First-principles data

crystal & symmetry & case & theory & result \\
\hline
alpha-quartz SiO2 & P3221, trigonal & defect pair of a C substitutional on Si and a P substitutional on Si (CSi–PSi), q = +1 & DFT (r2SCAN) & Bader charge of O (one atom 0.8 Å from the defect's centre) -1.47 e; Bader charge of O (one atom 2.0 Å from the defect's centre) -1.36 e; Bader charge of O (mean over 2 atoms 2.4 Å from the defect's centre) -1.37 e; Bader charge of O (one atom 2.5 Å from the defect's centre) -1.59 e; Bader charge of O (one atom 2.9 Å from the defect's centre) -1.58 e; Bader charge of O (one atom 3.1 Å from the defect's centre) -1.59 e \\
monoclinic ZrHfO4 & Pc, monoclinic & defect pair of a vacant O site and a H interstitial defect (Va_O–H_i), polar orthorhombic phase, alternating Hf/Zr (001) layers, charge state -1, O site coordinated by 2 Hf (2.13–2.25 Å) and 2 Zr (2.13–2.26 Å) & DFT (r2SCAN) & Bader charge of O (one atom 2.7 Å from the defect's centre) -1.32 e; Bader charge of O (mean over 2 atoms 2.8 Å from the defect's centre) -1.33 e; Bader charge of O (one atom 3.0 Å from the defect's centre) -1.35 e; Bader charge of O (one atom 3.1 Å from the defect's centre) -1.33 e; Bader charge of O (one atom 3.2 Å from the defect's centre) -1.32 e; Bader charge of O (one atom 3.5 Å from the defect's centre) -1.32 e \\